Simulation summary

c-boron nitride, Va_N–H_i, charge +1, spin 1/2, about C3v symmetry, nucleus: B with 4 N at 1.55 to 1.56 Å, 3.51 Å from the atom with the most spin, mean of 3 alike by r2SCAN on HSE06 geometries => nuclear quadrupole coupling constant of ¹¹B -0.08 MHz, atomic spin population (Voronoi partitioning) 0.007 electrons